First-principles data

r²SCAN predicts that FeCo2S4 (space group No. 12) (remark: doubtful: it relaxed to a cell whose proportions differ from the given one's by over 8%) has a DOS within ~0.2 eV of EF of 0.443 states/eV per atom, a spin polarization around the Fermi energy of -38.28 %, a modulus of rigidity (Hill average) of 54.94 GPa, a Young's modulus E in the Hill approximation of 125.3 GPa, a maximum atom-resolved spin moment of 3.075 Bohr magnetons and a Hill-averaged Poisson ratio of 0.140.
HSE predicts that CaRu2BPb2 (space group No. 123) (at the lattice parameters of CaRu2BGe2) has a DOS within ~0.2 eV of EF of 0.266 states/eV per atom.
BEEF-vdW predicts that IrSi2 (space group Fm-3m) has a DOS within ~0.2 eV of EF of 0.324 states/eV per atom, an average Fermi velocity of 8.306 10⁵ m/s, a modulus of rigidity (Hill average) of 18.70 GPa, a Young's modulus E in the Hill approximation of 54.20 GPa, an elastic stiffness c11 of 190.1 GPa and an elastic stiffness c12 of 170.1 GPa.
r²SCAN gives NiRuCu6 (space group No. 123) a DOS within ~0.2 eV of EF of 0.844 states/eV per atom.
HSE gives Ni2In (space group Fd-3m) a DOS within ~0.2 eV of EF of 0.587 states/eV per atom.
GGA-PBEsol predicts that iridium tetrafluoride (IrF4) (space group No. 43) ((100) biaxial strain, ε = -1%) has a DOS within ~0.2 eV of EF of 0.697 states/eV per atom, a spin polarization around the Fermi energy of -89.19 %, a maximum atom-resolved spin moment of 0.657 Bohr magnetons, a strain energy per atom of 0.791 meV/atom and an average in-plane stress (tensile positive) of -0.501 GPa.
rev-vdW-DF2 gives Hf2NbSe6 (space group No. 12) a DOS within ~0.2 eV of EF of 0.374 states/eV per atom.
SCAN predicts that Zn2La (space group No. 227) (remark: doubtful: the average over energy may be far from the value at the Fermi level itself, and can even change the other way) has a DOS within ~0.2 eV of EF of 0.402 states/eV per atom.
r²SCAN predicts that CoPtNi3Al3 (space group P4mm) has a DOS within ~0.2 eV of EF of 0.579 states/eV per atom, a modulus of rigidity (Hill average) of 75.14 GPa, a Young's modulus E in the Hill approximation of 200.2 GPa, an elastic stiffness c11 of 252.4 GPa, an elastic stiffness c12 of 157.9 GPa and an elastic stiffness c13 of 186.2 GPa.
DFT-LDA predicts that AlB2-type niobium diboride ((10-10) biaxial strain, ε = +1.2%) has a DOS within ~0.2 eV of EF of 0.346 states/eV per atom, an average Fermi velocity of 8.127 10⁵ m/s, a strain energy per atom of 5.402 meV/atom and an average in-plane stress (tensile positive) of 7.802 GPa.
AM05 gives Cu3CoPtNi (space group No. 99) a DOS within ~0.2 eV of EF of 1.091 states/eV per atom, a spin polarization around the Fermi energy of -59.44 % and a maximum atom-resolved spin moment of 1.677 Bohr magnetons.
vdW-DF3-opt1 predicts that ScAu2Ga7 (space group I4/mmm) has a DOS within ~0.2 eV of EF of 0.351 states/eV per atom.
r²SCAN gives AuAgIn2 (space group No. 156) (under 2 GPa pressure) a DOS within ~0.2 eV of EF of 0.324 states/eV per atom.
r²SCAN gives MnPt4Ni5 (space group P4/m) a DOS within ~0.2 eV of EF of 0.924 states/eV per atom, a spin polarization around the Fermi energy of -56.25 % and a maximum atom-resolved spin moment of 3.843 Bohr magnetons.
r2SCAN+SOC gives Lu5Ru4In (space group No. 123) a DOS within ~0.2 eV of EF of 0.596 states/eV per atom.
DFT-LDA predicts that trinickel silicide (Ni3Si) (space group No. 221) ((110) biaxial strain, ε = -1%) has a DOS within ~0.2 eV of EF of 0.515 states/eV per atom, an average Fermi velocity of 1.549 10⁵ m/s, a strain energy per atom of 3.104 meV/atom and an average in-plane stress (tensile positive) of -4.920 GPa.
vdW-DF2 gives YIrP (space group No. 187) a DOS within ~0.2 eV of EF of 0.652 states/eV per atom, an average Fermi velocity of 4.638 10⁵ m/s, a modulus of rigidity (Hill average) of 35.54 GPa, a Young's modulus E in the Hill approximation of 96.65 GPa, an elastic stiffness c11 of 200.2 GPa and an elastic stiffness c12 of 140.4 GPa.
GGA-PBEsol predicts that CoCuAl (space group No. 107) (+1.5% axial strain along [100] at fixed cross-section) has a DOS within ~0.2 eV of EF of 0.515 states/eV per atom and an average Fermi velocity of 3.658 10⁵ m/s.
GGA-PBEsol gives SrAu2Ga2 (space group No. 70) (at the lattice parameters of SrRh2Ga2) a DOS within ~0.2 eV of EF of 0.448 states/eV per atom.
HSE predicts that YAg2Ga2 (space group I4/mmm) has a DOS within ~0.2 eV of EF of 0.417 states/eV per atom.
DFT-LDA gives RbCuCrTe2 (space group No. 119) a DOS within ~0.2 eV of EF of 0.438 states/eV per atom, a spin polarization around the Fermi energy of 100 % and a maximum atom-resolved spin moment of 3.650 Bohr magnetons.
r2SCAN+SOC gives yttrium platinum borocarbide (YPt2B2C) (space group No. 139) (+2% axial strain along [001] at fixed cross-section) a DOS within ~0.2 eV of EF of 0.352 states/eV per atom, a strain energy per atom of 5.995 meV/atom and a tension-positive uniaxial stress of 7.419 GPa.
GFN1-xTB (tight binding) gives silicon carbide (SiC) (space group No. 115) ((001) biaxial strain, ε = +0.5%) a DOS within ~0.2 eV of EF of 0.355 states/eV per atom, a strain energy per atom of 0.436 meV/atom and an average in-plane stress (tensile positive) of 0.817 GPa.
GGA-PBEsol predicts that Y3Ir2AgIn3 (space group No. 189) (under 8 GPa pressure) has a DOS within ~0.2 eV of EF of 0.620 states/eV per atom.
GGA-PBEsol predicts that Si2C3 (space group No. 160) (under 2 GPa pressure) has a DOS within ~0.2 eV of EF of 0.104 states/eV per atom.
r²SCAN gives Ni3AgCuGa3 (space group No. 25) (ε_biax = +1.5% in the (100) plane, all other strains zero) a DOS within ~0.2 eV of EF of 0.480 states/eV per atom, a strain energy per atom of 5.310 meV/atom and an average in-plane stress (tensile positive) of 4.256 GPa.
GGA-PBEsol gives Cs2CoF6 (space group Fm-3m) a DOS within ~0.2 eV of EF of 0.898 states/eV per atom, a spin polarization around the Fermi energy of -100 % and a maximum atom-resolved spin moment of 0.790 Bohr magnetons.
SOGGA gives B2 plutonium monosulfide a DOS within ~0.2 eV of EF of 1.907 states/eV per atom, an average Fermi velocity of 1.157 10⁵ m/s, a spin polarization around the Fermi energy of 87.63 % and a maximum atom-resolved spin moment of 5.512 Bohr magnetons.
GGA-PBEsol predicts that RuZn7 (space group No. 225) (-1% uniaxial strain parallel to [001]) has a DOS within ~0.2 eV of EF of 0.477 states/eV per atom and a tension-positive uniaxial stress of -1.066 GPa.
GGA-PBEsol gives RbCoO6I (space group No. 149) a DOS within ~0.2 eV of EF of 0.510 states/eV per atom, a spin polarization around the Fermi energy of -99.12 % and a maximum atom-resolved spin moment of 0.686 Bohr magnetons.
WC predicts that Pt5CuP (space group No. 123) has a DOS within ~0.2 eV of EF of 0.768 states/eV per atom.
GGA-PBEsol gives Hf4Fe3Co (space group Pmmm) a DOS within ~0.2 eV of EF of 0.616 states/eV per atom, a spin polarization around the Fermi energy of 41.30 %, a maximum atom-resolved spin moment of 0.580 Bohr magnetons, a magnetocrystalline anisotropy energy (MAE, easy axis positive) of 0.001 meV/atom, a uniaxial magnetocrystalline anisotropy constant Ku (positive for easy axis) of 0.012 MJ/m³ and a local orbital moment on the most magnetic species of 0.040 Bohr magnetons.